First-principles data

1. ZrSc7Sb4 (I-42m): BLYP (remark: doubtful: it includes the strain energy of another functional's geometry) energy of mixing from Sc2Sb and Zr2Sb in the P4/nmm structure -12.29 meV/atom
2. ZrScSb (zirconium scandium antimonide) (No. 129): BLYP (remark: doubtful: it includes the strain energy of another functional's geometry) energy of mixing from Sc2Sb and Zr2Sb in the P4/nmm structure 74.28 meV/atom